Computed values

Compound & Case & Functional & Remark & Wave number (harmonic) [cm^-1] \\
\hline
Q³ α-cristobalite SiO$_2$(101) surface (4.9 SiOH nm⁻²) & band of the Si-O stretch of OH bonded to Si (one mode per cell) at the reacting site after the step O-H* + InMe3 → O-InMe2* + CH4, simulation cell of 1.6 nm² & GGA-PBEsol & such values missed their lab check in r2SCAN+rVV10; the product may have lower forms & 906 \\